Simulation summary

Task: estimate the r2SCAN result for NaSiBO4 (No. 173).
Answer: ε_elec from r2SCAN 2.54

Task: estimate the HSE06 result for MgMo2S4 (P-1).
Answer: computed energy gap 1.26 eV

Task: estimate the r2SCAN result for Co2MnCa2Ge5 (No. 72).
Answer: highest magnetic moment on any atom 3.52 μB, spontaneous magnetization 0.00 T, absolute spin polarisation at the Fermi level 0.0 % and energetic preference for ferromagnetism over the lowest-lying alternative ordering -50 meV per magnetic atom

Task: estimate the PBEsol+U+V (U and V by linear response) result for BeMnCl4 (I-4) (element: Mn).
Answer: PBEsol+U+V band gap 4.95 eV

Task: estimate the r²SCAN+U+rVV10 result for Fr2MnF5 (C2).
Answer: ρ 6.37 g/cm3 and formation energy with respect to competing phases 9 meV atom⁻¹

Q: What does r²SCAN+rVV10 give for AlMnSb2O6 (No. 1)?
A: The Debye average elastic wave velocity (vm) is 2.27 km s⁻¹, the maximum speed of sound in any direction is 6.70 km s⁻¹, the minimum sound velocity over all directions is 1.48 km s⁻¹, the characteristic acoustic impedance of the polycrystalline material is 20.1 MRayl and the amorphous limit of the lattice thermal conductivity at 300 K from the Cahill model is 0.79 W m⁻¹ K⁻¹.

Q: What does r2SCAN give for Hg3AsO4Br (No. 198)?
A: The ρ is 8.79 g/cm3, the formation energy with respect to competing phases is -4 meV atom⁻¹ and the crystal binding energy relative to isolated atoms is 2.70 eV atom⁻¹.

Q: What does r²SCAN+rVV10 give for AlCdLiF6 (No. 149)?
A: The incompressibility is 33 GPa.

In the lab, CrCsCl3 (phase not stated) shows an ordered moment of 3.2 μB (for Cr, neutron diffraction).
Q: What does r²SCAN+U+rVV10 give for CrCsCl3 (No. 15)?
A: The highest magnetic moment on any atom is 3.42 μB, the spontaneous magnetization is 0.00 T and the energetic preference for ferromagnetism over the lowest-lying alternative ordering is -44 meV per magnetic atom.

Q: What does r²SCAN+rVV10 give for HgIBr (No. 198)?
A: The ρ is 5.93 g/cm3, the formation energy with respect to competing phases is 55 meV atom⁻¹ and the crystal binding energy relative to isolated atoms is 1.61 eV atom⁻¹.

Q: What does HSE06 give for CsSbF6 (No. 148)?
A: The total magnetic moment per atom is 0.00 μB per atom.

Q: What does r2SCAN give for CdPd5Sb (No. 123)?
A: The ΔHf is -0.40 eV atom⁻¹.

Task: estimate the HSE06+D3 result for NiMgO2 (No. 123).
Answer: total magnetic moment per atom 0.00 μB per atom

When HoN (Fm-3m) is measured, the density is 10.26 g/cm³ (cubic, theoretical).
Task: estimate the r2SCAN result for rock salt HoN.
Answer: ρ 10.38 g/cm3

Q: What does r²SCAN+rVV10 give for ArNi2F6 (No. 227)?
A: The total magnetic moment per atom is 0.22 μB per atom.

Q: What does HSE06 under pressure (with r²SCAN's cells and pressures) give for Sr2NI (No. 166)?
A: The HSE06 hydrostatic gap deformation potential ∂Eg/∂ln V is -4.23 eV.